DFT results

Mg$_{3}$CdZn$_{2}$O$_{6}$ [P3m1], at 7.5 GPa; PBEsol; mean atomic volume 9.6 A^3/atom